## cubic perovskite RbBiO3 (Pm-3m), on the lattice of CsBiO3
BLYP results
remark: without LO-TO splitting
highest Γ-point phonon frequency: 300 cm-1

## tetragonal strontium hafnium oxide (I4/mcm)
PBE results
remark: doubtful: it includes the strain energy of another functional's geometry
ΔEf: -3.4 eV atom⁻¹
experiment: SrHfO3 (monoclinic): formation enthalpy = -1783.6 kJ/mol, or -3.6972 eV/atom (298 K)

## wurtzite beryllium selenide, (0001) in-plane biaxial strain of +1.5%
GW (G0W0 from PBE) results
calculated min. direct gap: 5.136 eV
experiment: unstrained BeSe (zincblende, F-43m): smallest direct gap = 5.5 eV (direct gap at zone centre)

## Li2ZnVF7 (Imma)
PBE+U results
highest spin moment of any atom: 1.900 μ_B

## TaMo5 (Cmmm)
MACE-MPA-0 (machine-learned potential) results
cell volume per atom: 16 Å³/atom

## hcp elemental ruthenium, -3.6% biaxial (11-20) strain at constant perpendicular cell length
r²SCAN results
lowest q = 0 optical phonon frequency ν_opt (minus sign if imaginary): 224.2 cm-1

## ScCuMn2S4 (P4/mmm)
PBEsol results
calculated band gap: 0.0 eV

## PtPd (I41/amd)
LDA results
cell volume per atom: 14 Å³/atom

## Cs2LiBiCl6 (P4/mmm)
PBE results
calculated min. direct gap: 1.366 eV

## Zn2Cd4Se3Te3 (P3m1)
LDA results
calculated band gap: 0.2 eV

## magnesium dicarbide (MgC2) (I4/mmm)
PBE results
remark: without LO-TO splitting
highest Γ-point phonon frequency: 1891 cm-1

## InAlSb2 (R3m)
PET-OMat-S (machine-learned potential) results
cell volume per atom: 33 Å³/atom

## MnNiF4 (Cmmm)
PBE results
unit-cell parameter a: 6.805 Å
b lattice parameter: 6.830 Å
c-axis length: 3.198 Å
D_calc: 4.237 g/cm^3
⟨dNN⟩: 2.054 Å

## BaPbHfZrO6 (Pmmm), +1% uniaxial strain along [010]
rSCAN results
calculated band gap: 3.9 eV

## TaW2N3 (P-62c), -1.2% biaxial strain in the (0001) plane
PBEsol results
cell volume per atom: 10 Å³/atom

## Fe3CoPtNi (P3m1), (0001) in-plane biaxial strain of -0.75%
LDA results
cell volume per atom: 11 Å³/atom

## LiCuH2 (R-3m), initialized in the C2/m phase
optB88-vdW results
remark: doubtful: it includes the strain energy of another functional's geometry
relative energy E_rel (reference: P4/mmm structure): -49.77 meV atom⁻¹

## BeLu2P2S (P-6m2)
PBE0@PBE results
calculated min. direct gap: 2.940 eV

## In4GaP5 (R3m)
PET-MAD-S 1.6 (machine-learned potential) results
ΔEf: -0.4 eV atom⁻¹

## Al4PAs2Sb (R3m), +0.5% uniaxial deformation along [0001]
PBEsol results
cell volume per atom: 24 Å³/atom

## TbMnGe2 (Immm)
PBE results
cell volume per atom: 19 Å³/atom

## Tl2CdGeTe4 (I-42m), +1% uniaxial deformation along [001]
PBE results
remark: without LO-TO splitting
highest Γ-point phonon frequency: 205 cm-1

## WMoTe4, atomically thin sheet, +6% uniaxial strain along the shortest lattice vector
HSE03 results
calculated min. direct gap: 1.115 eV

## WVN2 (Pmm2)
SCAN results
density of states N(E) averaged over approximately EF ± 0.2 eV: 0.452 states/eV per atom
average electron speed at the Fermi level: 4.074 10⁵ m/s

## cubic barium ruthenium trioxide, at 4 GPa
PBEsol results
density of states N(E) averaged over approximately EF ± 0.2 eV: 0.713 states/eV per atom
spin polarization near the Fermi level: 2.85 %
highest spin moment of any atom: 0.546 μ_B

## ScGeSe2I (I-4m2), -2.4% biaxial strain in the (001) plane
LDA results
strain energy: 7.569 meV atom⁻¹
mean in-plane stress σ∥ (positive = tensile): -1.843 GPa

## SnSiO4 (P21)
revPBE results
calculated min. direct gap: 3.105 eV

## Cd3TeS2 (Cmc21), +1.2% uniaxial strain along [100]
PET-OMAD-S (machine-learned potential) results
strain energy: 0.564 meV atom⁻¹
σ_uniaxial (tensile > 0): 0.535 GPa

## Al3Ta3N8 (R-3m)
PBE results
cell volume per atom: 11 Å³/atom

## CdHgSe2 (P3m1)
PBEsol results
unit-cell parameter a: 4.322 Å
c-axis length: 7.048 Å
D_calc: 6.859 g/cm^3
⟨dNN⟩: 2.642 Å

## 2H-tungsten(IV) selenide, -1.2% uniaxial deformation along [0001]
GFN1-xTB (tight binding) results
lowest q = 0 optical phonon frequency ν_opt (minus sign if imaginary): 26.36 cm-1

## HfSn3O8 (C2/m), +2.4% biaxial strain in the (001) plane
PBE results
mh* (harmonic average over directions): 1.749 m₀